Computed values

compound & space group & system & functional & remark & quadrupole coupling eQVzz/h of ⁶⁹Ga [MHz] & net spin on the atom (in its Voronoi cell) [electrons] \\
\hline
wurtzite GaN & P6$_3$mc, no. 186 & copper on the gallium site (Cu$_{Ga}$), charge -1, spin 1/2, about Cs symmetry, nucleus: Ga with 4 N at 1.92 to 1.97 Å, 3.14 Å from the atom with the most spin, mean of 2 alike & PBEsol on HSE06 geometries & not a gapped ground state in this method & -8.88 & 0.002 \\